Computed values

gold(III) phosphate [C2/c, monoclinic] by HSE06 hybrid DFT => computed band gap 3.61 eV
NiFeZr2Sb2 [R3m, rhombohedral] by HSE06 hybrid DFT => computed minimum direct band gap 1.58 eV, computed band gap in the presence of spin-orbit coupling 1.35 eV
KC4ON3H2 [P21/c] by HSE06 hybrid DFT => computed band gap 5.08 eV
InAg3F7 [C2/c, monoclinic] by r²SCAN+rVV10 => computed band gap 0.20 eV
La3InBr3 [Pm-3m] by r²SCAN+rVV10 => shear modulus μ 24 GPa, tensile modulus 60 GPa
Mo3Zn2N [P4132], interstitial S by r2SCAN meta-GGA (remark: with one N atom pushed out of its site) => relaxation volume of one S interstitial 24.9 Å^3
orthorhombic perovskite barium lead oxide by r²SCAN+rVV10 => density ρ 8.33 g/cc, formation energy ΔEcp relative to the most competing phases -42 meV per atom, cohesive energy (E_coh) 4.73 eV per atom [measured: BaPbO3 (perovskite, Pm-3m): density = 8.3 g/cm³]
MgCu2SiS4 [Pmn2_1, orthorhombic] by r²SCAN+rVV10 => E_f -0.85 eV per atom
Ru3Mg2O8 [C2/m, monoclinic] by r2SCAN meta-GGA => maximum magnetic moment on an individual atom 1.21 μ_B, net magnetization 0.00 T, energy advantage of parallel spin alignment over the best alternative arrangement -16 meV per magnetic atom
BaMg5Tl2 [Immm] by r2SCAN meta-GGA => computed band gap 0.00 eV
TlBiS2 [R-3m] by r2SCAN meta-GGA => total magnetic moment per atom 0.00 μB/atom
Zr6PrSb7O24 [P1, triclinic] by r2SCAN meta-GGA (remark: 4f moments left out) => total magnetic moment per atom 0.00 μB/atom
Ni6GeO8 [Fm-3m] by r²SCAN+U => E_f -1.39 eV per atom
SnBeAg2S4 [I-4, tetragonal] by HSE06 hybrid DFT => computed minimum direct band gap 2.09 eV, computed band gap in the presence of spin-orbit coupling 2.09 eV
Mo6YSe8(10-11) surface [R-3, rhombohedral] by r2SCAN meta-GGA => WF 4.74 eV
Nb2AlC MAX phase [P63/mmc], (10-10) surface by the study of adsorption in HSE06 (starting from r²SCAN's structures) => hybrid-DFT (HSE06) adsorption energy for *H -0.65 eV